Compound & Space group & Method & Remark & Top optical phonon [cm⁻¹] \\
\hline
cubic MgTaRuIr & F-43m & LDA & without LO-TO splitting & 338 \\
tetragonal ZrRhAu2 & P4/mmm & PET-OMat-S (machine-learned potential) & without LO-TO splitting & 175 \\
orthorhombic BaSrCa2Sn2 & Pmn2_1 & PBEsol & without LO-TO splitting & 179 \\
HfMnGa & I4mm & LDA & without LO-TO splitting & 246 \\